Calculated properties

Formula  System  Functional  Remark  Only stable charge state within the gap of amorphous In2O3 [e]
O-vacancy defect near the interface of an amorphous HfO2 film on amorphous In2O3  d = 5.0 Å from interface 1 into a-In2O3, local coordination 4 × In  TASK  one site in one model; shallow levels aren't counted; the defect moves or rebonds away from this site; a lower structure may be missing  2